Calculated properties

DFT (r2SCAN) gives CuAuSe2S2 (#11) a phonon cutoff frequency of 365 cm⁻¹, a maximum longitudinal phonon frequency at the Gamma point of 365 cm⁻¹, a phonon band center of 177 cm⁻¹, a Debye temp. (from avg. phonon frequency) of 339 K, a maximum phonon gap width Δω_max of 13 cm⁻¹ and a zero-point energy correction of 32.8 meV/atom.

r²SCAN with spin–orbit coupling gives mobile electrons in La3Y13O24 (#5) a thermopower S with 1e+18 carriers/cm³ at 600 K of -526 uV/K, a thermopower S with 1e+19 carriers/cm³ at 600 K of -329 uV/K, a thermopower S with 1e+20 carriers/cm³ at 600 K of -148 uV/K and a thermopower S with 1e+21 carriers/cm³ at 600 K of -9 uV/K.

DFT (r2SCAN) predicts that Na2BeGeO4 (#14) (remark: without LO-TO splitting) has a maximum zone-center phonon frequency (no LO-TO splitting) of 912 cm⁻¹.

r²SCAN+U and HSE06 gives MnSO3 (P21/c) a static relative permittivity of 7.2.

r²SCAN and r²SCAN+rVV10 gives MgHg2CdTe4 (#121) (remark: signs depend on the cell's orientation) a linear EO (Pockels) coefficient r41 of -12.7 pm/V and a linear EO (Pockels) coefficient r63 of -8.81 pm/V.

r²SCAN+rVV10 predicts that ordered W0.25Mo0.75S2 (#187) (temperature: 300 K) has a median group velocity v_g of the heat carriers in the direction of maximum thermal conductivity of 2.9 km/s and a median phonon scattering time for heat-carrying modes in the direction of best heat conduction of 48 ps.

r²SCAN with spin–orbit coupling gives Ag2HgSnSe2S2 (#5) (remark: The undoped crystal's own electrons and holes change the coefficient by 10 μV/K or more up to 10¹⁸ per cm³ at 300 K, up to 10¹⁹ at 600 K and up to 10²⁰ at 900 K, and the second set's often at heavier doping and lower temperature too. Those values, of which some even have their sign reversed, hang on the gap, and on giving electrons and holes the same relaxation time. r2SCAN usually makes a gap too narrow. HSE06 gives these bands a gap of 0.74 eV) an intrinsic Seebeck coefficient at 300 K with DOS scattering of -315 uV/K, an intrinsic Seebeck coefficient at 600 K with DOS scattering of -146 uV/K and an intrinsic Seebeck coefficient at 900 K with DOS scattering of -97 uV/K.

DFT (r2SCAN) gives SrCaZnN2 (I4mm) a centre wavenumber of the strongest Raman band of 653 cm⁻¹, a percentage share of the strongest Raman line in the spectrum's area of 33, a Raman efficiency dS/dΩ of the most intense line of 540 ×10⁻⁹ per cm per sr, a combined scattering efficiency of all Raman-active modes of 1700 ×10⁻⁹ per cm per sr and an isotropic average of the electronic dielectric tensor of 5.70.

r²SCAN+U predicts that VO2Te (#12) (remark: has imaginary modes; may be too low, without LO-TO splitting) has a phonon cutoff frequency of 502 cm⁻¹.

r²SCAN+U predicts that Mn2FeNbO6 (#146) has a phonon cutoff frequency of 765 cm⁻¹, a maximum longitudinal phonon frequency at the Gamma point of 765 cm⁻¹, a phonon band center of 332 cm⁻¹, a Debye temp. (from avg. phonon frequency) of 636 K, a maximum phonon gap width Δω_max of 51 cm⁻¹ and a zero-point energy correction of 61.7 meV/atom.

r²SCAN+U predicts that CaMnSnO4 (Imma) (at 300 K) has a κ_L,a of 8.8 W/mK, a κ_L,b of 6.0 W/mK and a c-axis lattice thermal conductivity of 5.8 W/mK.

r²SCAN+U predicts that WOF3 (#19) (temperature: 600 K) has a κ_L,a of 1.0 W/mK, a κ_L,b of 1.9 W/mK and a c-axis lattice thermal conductivity of 1.3 W/mK.

DFT (r2SCAN) gives wurtzite-stannite Cu2ZnSnS4 a C11 of 123 GPa, a C12 of 57.8 GPa, a C13 of 44.9 GPa, a C22 of 119 GPa, a C23 of 46.3 GPa and a C33 of 151 GPa.

DFT (r2SCAN) gives BiMgO2F (#99) (remark: signs depend on the cell's orientation) a linear electrooptic coefficient r33 (electronic only) of 2.10 pm/V, a linear electrooptic coefficient r51 (electronic only) of -0.91 pm/V and a linear electrooptic coefficient r13 (electronic only) of -0.68 pm/V.

DFT (r2SCAN) predicts that MgTeO4 (#65) (temperature: 300 K) has a phonon frequency below which 50% of the heat is carried of 104 cm⁻¹ and a phonon frequency below which 90% of the heat is carried of 288 cm⁻¹.

DFT (r2SCAN) gives Zr5Sb4 (#193) a Zr root mean square displacement (1D RMSD) at 298 K of 0.080 Å and a Sb root mean square displacement (1D RMSD) at 298 K of 0.074 Å.